{"formula": "ordered In0.25Ga0.75Se", "sg": "P2_1/m", "case": "2D slab, thickness 1 layer", "xc": "PBE+D3(BJ)", "remark": "doubtful", "electron affinity χ [eV]": 4.0}
{"formula": "HfWN2", "sg": "P-6m2", "case": "Cr-on-W substitution, 1 of 9 replaced", "xc": "PET-OMat-S (machine-learned potential)", "energy of substitution [eV]": 0.1}
{"formula": "rock-salt PbSe", "sg": "Fm-3m", "case": "(001) surface, 15.3 Å film", "xc": "r²SCAN", "ionization energy [eV]": 4.5}
{"formula": "Si2CGe", "sg": "P3m1", "case": "(11-20) facet, film thickness 5.2 Å", "xc": "rev-vdW-DF2", "N(E) within ~0.2 eV of EF [states/eV per atom]": 0.503}